With DFT-HSE06, we obtain for Nb₄Al₃C₆ (P6₃/mmc) a calculated Eg of 0.00 eV.

Calculations on Ag₇ZnAu₈F₃₂ (I422) with PBE0 yield a calculated Eg of 0.00 eV.